Within r2SCAN, V_Si near the 4H-SiC/SiO2 interface, SiO2 on both polar faces (0.7 Å into the 4H-SiC from interface 1, the Si face, (0001), of 4H-SiC against SiO2, at a site bonded to 3 C + 1 O) (remark: one site in one model; the defect moves or rebonds away from this site; includes a wider rearrangement of the stack; not converged with the cell's size; the same calculation in HSE06 missed its lab check) is found to have a transition level above valence band of 4H-SiC (0/-2) of 1.64 eV.